Simulation summary

crystal & symmetry & system & theory & remark & result \\
\hline
AgCl6Fr2In & Fm-3m & O_{Cl} defect, on 1 of 24 sublattice sites & r2SCAN & - & substitution energy E_sub 2.51 eV \\
F4Fr2Mg & I4/mmm & - & PET-MAD-S 1.6 (machine-learned potential) & without LO-TO splitting & highest phonon wavenumber at q = 0 (without LO–TO splitting) 484 cm-1 \\
CoMgSc2 & P4/mmm & (110) slab, 8.8 Å thick & HISS & - & average DOS within approximately ±0.2 eV of the Fermi level 0.266 states/eV per atom; highest spin magnetic moment among all atomic sites 1.591 μ_B \\
S7TeW4 & Pm & - & MS-PBEl & - & average DOS within approximately ±0.4 eV of the Fermi level 0.242 states/eV per atom \\